{"formula": "MgHTe", "sg": "C2/m", "xc": "r2SCAN+rVV10", "in-plane electron effective mass [m_e]": 0.32, "density-of-states mass of conduction electrons [m_e]": 1.8, "conduction-band effective DOS at room temperature [cm^-3]": 5.9e+19, "energy distance from the lowest conduction band to the next [eV]": 0.90, "hole effective mass [m_e]": 2.7, "mh* (∥ layers) [m_e]": 3.0}
{"formula": "Y2Ag3Zn", "sg": "Fmmm", "xc": "DFT (r2SCAN)", "density of states at the Fermi level [per eV per atom]": 0.71}
{"formula": "Ba2RhPd3Sb4", "sg": "P-4m2", "xc": "DFT (r2SCAN)", "formation energy [eV atom⁻¹]": -0.8}
{"formula": "PbNi2GeO6", "sg": "R3", "xc": "r2SCAN+U shifted to the HSE06 gap", "long-wavelength limit of the optical refractive index n∞": 2.31, "electronic contribution to the dielectric constant": 5.32, "refractive index n (λ = 589 nm)": 2.51, "static electronic birefringence": 0.054, "double refraction for 589 nm light": 0.033, "photon energy hν at the 1 per micron onset of direct absorption [eV]": 1.89}
{"formula": "lukechangite Na3Ce2(CO3)4F", "xc": "hybrid DFT (HSE06)", "highest Ce on-site moment magnitude within atom-centered spheres [μB]": 0.94}
{"formula": "Tl2PbFeBr6", "sg": "P-1", "xc": "r2SCAN+U+rVV10", "density-of-states mass of conduction electrons [m_e]": 2.1, "conduction-band effective DOS at room temperature [cm^-3]": 7.8e+19, "energy separation to the next conduction band of the same spin [eV]": 0.20, "hole effective mass [m_e]": 2.9, "valence band DOS mass [m_e]": 3.4, "effective density of states in the valence band at room temperature [cm^-3]": 1.6e+20}
{"formula": "Sr2IrPtSn4", "sg": "Amm2", "xc": "DFT (r2SCAN)", "unscreened Drude plasma energy [eV]": 4.31, "lowest of the three principal unscreened plasma energies [eV]": 3.70, "lowest plasmon frequency [eV]": 13.09, "solar absorptance at zero transmittance [%]": 47, "visible transmittance T_vis at a film thickness of 10 nm [%]": 33, "spectral width of the indefinite-permittivity range [eV]": 0.00}
{"formula": "CuSbO3F", "sg": "P-1", "xc": "DFT (r2SCAN)", "V/N [Å³/atom]": 12}
{"formula": "Mg2Rh2As", "sg": "P4/mbm", "xc": "DFT (r2SCAN)", "V/N [Å³/atom]": 17}
{"formula": "Na2Pd3S4", "sg": "Fddd", "xc": "DFT (r2SCAN)", "modulus of the sulfur nuclear quadrupole coupling e²Qq/h [MHz]": 4.26, "max. NQR freq. (S) [MHz]": 2.27}
{"formula": "Na4Pu3HfTe8", "sg": "R-3m", "xc": "hybrid DFT (HSE06)", "calculated energy gap for one spin direction [eV]": 2.18}
{"formula": "LaGaAl2", "sg": "Cmcm", "xc": "DFT (r2SCAN)", "interband part of Im ε(ω) at a photon energy of 3 eV": 13, "interband part of Im ε(ω) at a photon energy of 5 eV": 9.9}
{"formula": "BaAu2Al2", "sg": "I4/mmm", "xc": "DFT (r2SCAN)", "reflectance at 450 nm [%]": 63, "reflectance at 550 nm [%]": 61, "reflectance at 633 nm [%]": 62, "reflectance at 650 nm [%]": 61}
{"formula": "C8H14N4S", "sg": "P-1", "xc": "r2SCAN + spin-orbit coupling", "valence-band spin splitting Δv [meV]": 0.00, "valence-band spin-splitting strength αv [eV Å]": 0.00, "conduction band spin-splitting energy [meV]": 0.00, "linear spin-splitting coefficient of the conduction band [eV Å]": 0.00}
{"formula": "InIBr2", "sg": "P-1", "xc": "r2SCAN+rVV10", "in-plane electron effective mass [m_e]": 1.0, "density-of-states mass of conduction electrons [m_e]": 0.94, "conduction-band effective DOS at room temperature [cm^-3]": 2.3e+19, "energy distance from the lowest conduction band to the next [eV]": 0.57, "hole effective mass [m_e]": 1.6, "mh* (∥ layers) [m_e]": 2.3}
{"formula": "NaAgV2O4F4", "sg": "P2/c", "xc": "DFT (r2SCAN)", "B0 [GPa]": 61}